The (001) surface of RhRu2 (C2/m, #12) (thickness t = 12.3 Å) was studied in r²SCAN, where its electronic DOS in a window of about ±0.2 eV centered on the Fermi energy equals 1.123 states/eV per atom.